monoclinic HfO2, substitutional magnesium impurity at the hafnium site complexed with an interstitial lithium atom, charge 0, spin 1/2, about C1 symmetry, nucleus: O with 1 Li at 2.01 Å, 2 Hf at 2.03 to 2.13 Å and 1 Mg at 2.07 Å, 2.68 Å from the atom with the most spin by r2SCAN on HSE06 geometries (remark: this charge is never the stable one; in a test radical the isotropic part was over 25% off the all-electron value) → isotropic ¹⁷O hyperfine coupling a -11.2 MHz, axial ¹⁷O hyperfine coupling b (A∥ = a + 2b) -9.71 MHz